DFT results

| formula | symmetry | system | method | remark | result |
|---|---|---|---|---|---|
| Sc4InN5 | Immm | - | PBEsol | doubtful | static dielectric constant 46.7 |
| monoclinic Tl4InBr3I2 | C2/m, No. 12 | - | PBEsol | - | average electronic part of the relative permittivity 6.048; long-wavelength refractive index n∞ averaged over polarisation directions 2.459 |
| cubic TiHf2V | F-43m, No. 216 | - | r2SCAN | doubtful | ΔEf 0.12 eV per atom |
| tetragonal Pd3FeCu2 | P4/mmm, No. 123 | - | BLYP | - | mean atomic volume 14.6 Å^3/atom |
| rhombohedral Bi4SeTe5 | R-3m, No. 166 | uniaxial strain ε = -0.8% along [1-100] | rVV10 | - | E_strain 0.333 meV per atom; tension-positive uniaxial stress -0.379 GPa |
| tetragonal Cu2NiIn | P4/mmm, No. 123 | - | MACE-MPA-0 (machine-learned potential) | without LO-TO splitting | ω_max(Γ) 203 cm⁻¹ |
| BaNiIn | P-6m2 | - | PET-OMat-S (machine-learned potential) | - | shear modulus (VRH average) 6.00 GPa; E_Hill 17.08 GPa; elastic modulus C11 54.73 GPa; elastic modulus C12 52.47 GPa; elastic modulus C13 20.85 GPa; elastic modulus C33 46.74 GPa |
| rhombohedral In4S3 | R-3m, No. 166 | - | PET-MAD-S 1.6 (machine-learned potential) | - | mean atomic volume 24.0 Å^3/atom |
| trigonal Cd3Mg3S2Se4 | P3m1, No. 156 | - | r²SCAN+rVV10 | - | calculated band-gap energy 1.78 eV |
| tetragonal V4FeNi | P4/mmm, No. 123 | - | r2SCAN | doubtful | net magnetic moment μ 0.29 μB per atom |
| cubic AgPbSb | F-43m, No. 216 | - | PET-OMAD-S (machine-learned potential) | - | polycrystalline longitudinal sound velocity 2.619 km s⁻¹; transverse acoustic velocity vT in polycrystalline form 0.696 km s⁻¹; Debye temperature from elastic constants 79.14 K |
| 3R-molybdenum diselenide | - | uniaxially strained by +1.5% along [11-20], zero transverse strain | r²SCAN+D3(BJ) | - | lowest Γ-point phonon frequency excluding acoustic modes (imaginary reported as negative) 168.9 cm⁻¹ |
| orthorhombic TaTi2Mo9 | Immm, No. 71 | - | PET-OMat-S (machine-learned potential) | - | ΔEf -0.11 eV per atom |
| In5Al2P4As3 | R3m | +2.4% biaxial strain in the (0001) plane, other dimensions held | GFN1-xTB (tight binding) | - | E_strain 12.21 meV per atom; mean in-plane stress (negative in compression) 3.075 GPa |
| orthorhombic Zn3SSeTe | Imm2, No. 44 | - | HSE06 | - | calculated minimum direct band gap 2.141 eV |
| orthorhombic InGa3N4 | Pmm2, No. 25 | at 4 GPa | r2SCAN | - | first-shell Ga bond distance (max.) 1.969 angstrom; dilatation ΔV/V -2.103 % |
| rhombohedral Sr7CaAs4 | R3m, No. 160 | - | PBEsol | - | mean atomic volume 41.9 Å^3/atom |
| monoclinic KLaTi2O6 | C2/m, No. 12 | uniaxially strained by +2% along [010], zero transverse strain | PBEsol | - | E_strain 3.581 meV per atom; tension-positive uniaxial stress 3.397 GPa |
| cubic SnCoGe | F-43m, No. 216 | - | PBEsol | - | elastic modulus C44 28.57 GPa; ħω_p (directional average) 5.234 eV; direction-averaged resistivity scaling figure of merit (ρ0λ) 11.03 10⁻¹⁶ Ω m²; ν_VRH 0.368; polycrystalline longitudinal sound velocity 4.516 km s⁻¹; transverse acoustic velocity vT in polycrystalline form 2.063 km s⁻¹ |
| MgPt6Sn | P4/mmm | - | MACE-MPA-0 (machine-learned potential) | - | bulk modulus K 186 GPa |
| trigonal Cd4HgZnS6 | P3m1, No. 156 | keeping the Cd4HgZnSe6 lattice | HSE06 | - | avg. NN distance rNN 2.604 angstrom; mean distance d_avg of the 4 nearest atoms from the S site 2.634 angstrom |
| tetragonal K3NaSe2 | P-4m2, No. 115 | - | r2SCAN | - | calculated band-gap energy 2.45 eV |
| orthorhombic CrB4 (chromium tetraboride) | Immm, No. 71 | ε_biax = -1.6% in the (001) plane | r2SCAN | - | calculated band-gap energy 0.00 eV |
| rhombohedral GaAl3P2As2 | R3m, No. 160 | - | r²SCANh | - | calculated minimum direct band gap 2.505 eV |
| orthorhombic HfZr2Pt3Ni3Zn3 | Imm2, No. 44 | - | PET-OMat-S (machine-learned potential) | doubtful: the cell and its end members may not have kept one structure | ΔH_mix relative to HfPtNiZn (F-43m) and ZrPtNiZn (F-43m) 0.117 meV per atom |
| monoclinic Nb2Mo4IrPt | Pm, No. 6 | - | HSE06 | doubtful: it includes the strain energy of another functional's geometry | ΔEf -0.23 eV per atom |
| tetragonal Mg2LaZn2 | I4/mmm, No. 139 | - | LDA | - | lowest Γ-point phonon frequency excluding acoustic modes (imaginary reported as negative) 98.54 cm⁻¹ |
| tetragonal RuIn3 | P42/mnm, No. 136 | ε_biax = +1.2% in the (110) plane | PBEsol | - | mean atomic volume 22.4 Å^3/atom |
| orthorhombic NaK3Br4 | Cmmm, No. 65 | - | MACE-MPA-0 (machine-learned potential) | - | ΔEf -1.83 eV per atom |
| trigonal RbZnSbCl6 | P312, No. 149 | - | r2SCAN | without LO-TO splitting | ω_max(Γ) 258 cm⁻¹ |
| trigonal InAl2N3 | P-3m1, No. 164 | uniaxially strained by +1.6% along [11-20], zero transverse strain | SG4 | - | E_strain 3.301 meV per atom; tension-positive uniaxial stress 6.977 GPa |
| rhombohedral SrAlInSnO6 | R3, No. 146 | (11-20) plane strained biaxially by +2%, remaining dimensions unchanged | PET-OMat-S (machine-learned potential) | - | E_strain 7.530 meV per atom; mean in-plane stress (negative in compression) 3.880 GPa |